Calculated properties

Calculations on Cs4NbO4 (space group I-4) with DFT-r2SCAN yield an electric field gradient Vzz at the O site of -0.15 10²¹ V/m², an O quadrupolar asymmetry parameter ηQ of 0.42 and a ¹⁷O quadrupole coupling constant CQ of 0.094 MHz.